Compound, Symmetry, Case, Method, Surface energy per unit area [J/m^2]
PdPtSi2, "Pmc21, #26", "(010)-oriented surface, 18.0 Å film", PET-MAD-S 1.6 (machine-learned potential), 2.0